Calculations on HfSnSe2Te2 (P-3m1) with rVV10 yield a lowest Γ-point phonon frequency excluding acoustic modes (imaginary reported as negative) of 22.04 cm^-1.
With r²SCAN, we obtain for HgMgSe2 (Pmc21) (+2.4% biaxial strain in the (001) plane) (remark: without LO-TO splitting) a highest-frequency Γ mode without LO–TO splitting of 268 cm^-1.